DFT results

Task: estimate the transition-state theory on r2SCAN+rVV10 result for the reaction [CHO2]* + MoO2Cl2 → Cl* + [CHO2]MoO2Cl* at a full inhibitor layer of HCOOH (bound by HCOOH + OH* → CHO2* + H2O; 4.5 per nm²) on amorphous Al<sub>2</sub>O<sub>3</sub> with 7.2×10¹⁴ OH/cm² (in-plane cell area 1.11 nm², pressure of the gas 10 Pa) (remark: not checked against measurements; an unconfirmed saddle; one patch of a glass that a learned potential made; the slab has a lower form; with estimated vibrations).
Answer: log10 of the prefactor of the reaction from the adsorbed state in s⁻¹ (400 °C) 13.1 and log10 of the rate constant of the reaction from the adsorbed state in s⁻¹ (400 °C) 2.1

Task: estimate the DD-PBE0 on r2SCAN geometries result for Ga interstitial in a-AlN (electron chemical potential at midgap) (remark: not checked against measurements; a learned potential made the glass).
Answer: most stable charge state 1 e